1. Ta3SbP6O24 (#146): r²SCAN maximum effective transverse piezoelectric stress constant of a clamped thin film 0.61 C/m², maximum energy harvesting figure of merit 3.3 GPa
2. SnBF5 (#9): r2SCAN+rVV10 and r2SCAN maximum effective transverse piezoelectric stress constant of a clamped thin film 0.48 C/m², maximum energy harvesting figure of merit 2.6 GPa